DFT results

formula & space group & method & result \\
\hline
Pd5Zn6 & Immm & DFT-r2SCAN & unscreened free-electron (Drude) plasma energy 5.65 eV; minimum Drude plasma frequency over polarization directions 4.96 eV; Q_LSP (−ε′/ε″) at 633 nm 0.95; total solar absorptance of an opaque surface 30 %; T_vis of a 10 nm film 38 %; energy width ΔE of the hyperbolic window 0.00 eV \\
La2ScAg3Sn4 & P-4m2 & DFT-r2SCAN & unscreened free-electron (Drude) plasma energy 2.52 eV; minimum Drude plasma frequency over polarization directions 0.94 eV; lowest plasmon frequency 12.18 eV; total solar absorptance of an opaque surface 46 %; T_vis of a 10 nm film 22 %; energy width ΔE of the hyperbolic window 0.21 eV \\